Calculated properties

DFT (r2SCAN) run on HfOZr4(31-1) slab in C2/c, No. 15 finished: surface energy γ = 2.01 J m⁻²
DFT (r2SCAN) run on HfMnSi(101) slab in Pnma, No. 62 finished: surface energy γ = 2.37 J m⁻²